Computed values

With r2SCAN, we obtain for Al5Si18C20PN4 (010) (Pm, No. 6) a surface energy γ of 2.93 J m-2.

Calculations on a (100) slab of cadmium titanium oxide Cd6TiO8 (Fm-3m, No. 225) with r2SCAN yield a surface energy γ of 0.74 J m-2.

Calculations on Th2SiC (01-18) (R-3m, No. 166) with r2SCAN+rVV10 yield a surface energy γ of 1.36 J m-2.

With r2SCAN, we obtain for the (100) surface of NiIr3Si2 (P-4m2) (no spin) a surface energy γ of 2.18 J m-2.

With PBEsol, we obtain for a (001) slab of zirconium nitride Zr2N (I4_1/amd, No. 141) a surface energy γ of 1.94 J m-2.

Calculations on wurtz-kesterite Ag2ZnSiS4 (032) with r2SCAN (remark: perhaps lowered by a distortion) yield a surface energy γ of 0.36 J m-2.

Calculations on the (111) surface of LaNiPb3 (Cmmm) (no spin) with r2SCAN yield a surface energy γ of 0.64 J m-2.

With r2SCAN, we obtain for a (101) slab of titanium rhodium silicide TiRhSi (Pnma, No. 62) a surface energy γ of 2.22 J m-2.

With r2SCAN, we obtain for Sc2SiO5 (101) (P-1, No. 2) a surface energy γ of 1.19 J m-2.

With r2SCAN, we obtain for Si2AsH4 (011) (Fddd, No. 70) (remark: may be polar) a surface energy γ of 0.23 J m-2.

Calculations on the (201) surface of NdAgCl4 (P4/nbm) with r2SCAN+rVV10 yield a surface energy γ of 0.43 J m-2.

With r2SCAN, we obtain for a (120) slab of lead zirconium oxide PbZrO3 (Pnma, No. 62) a surface energy γ of 1.06 J m-2.

With r2SCAN+rVV10, we obtain for AuSb16F47 (010) (Cm, No. 8) a surface energy γ of 0.45 J m-2.

Calculations on the (10-14) surface of CuHf2N3 (R-3m) with r2SCAN yield a surface energy γ of 1.47 J m-2.

With r2SCAN+rVV10, we obtain for Sc2HfGe7Te12 (13-3) (C2/m, No. 12) a surface energy γ of 0.45 J m-2.

Calculations on a (10-11) slab of scandium technetium carbide ScTcC2 (R3m, No. 160) with r2SCAN yield a surface energy γ of 2.22 J m-2.

With r2SCAN+rVV10, we obtain for LiInHfZrS6 (001) (C2/c, No. 15) a surface energy γ of 0.57 J m-2.

With r2SCAN, we obtain for Na8Al6HSi6O26F (1-11) (P1, No. 1) (remark: may be polar) a surface energy γ of 1.16 J m-2.

Calculations on a (102) slab of Ti-Nb-Tc compound Ti3NbTc4 (I4/mmm, No. 139) with r2SCAN yield a surface energy γ of 2.97 J m-2.

With r2SCAN, we obtain for a (112) slab of Pd-Cu-Ag-Au compound PdCu4AgAu6 (Pmmm, No. 47) a surface energy γ of 1.21 J m-2.

With r2SCAN+rVV10, we obtain for the (-141) surface of Hg10GeTcSe4S8 (P1) a surface energy γ of 0.30 J m-2.

With r2SCAN+rVV10, we obtain for PbHf3Si4O16 (100) (P-4m2, No. 115) a surface energy γ of 1.27 J m-2.

Calculations on a (110) slab of calcium magnesium hafnium nitride CaMgHf2N4 (P2/c, No. 13) with r2SCAN yield a surface energy γ of 1.32 J m-2.

Calculations on a (100) slab of lanthanum yttrium nitride LaYN2 (Pna2_1, No. 33) with r2SCAN yield a surface energy γ of 1.09 J m-2.